Cu5GeP in P4/mmm, No. 123, (101) surface by r2SCAN (remark: perhaps lowered by a distortion) -> specific surface energy 0.9 J/m2
PtTe in R-3m, No. 166 by r2SCAN -> minimum over directions of the r2SCAN phonon-limited resistivity ρ at 300 K 10.79 μΩ cm, resistivity anisotropy ρ_max/ρ_min (r2SCAN) 2.21, ρ_ph(77 K) from Ziman's formula with r2SCAN 2.65 μΩ cm, temperature coefficient of resistivity (TCR) due to electron-phonon scattering at 300 K, calculated with r2SCAN 0.347 % per K, r2SCAN Drude scattering time τ at 300 K 10.7 fs, intraband plasma energy at the r2SCAN level 5.87 eV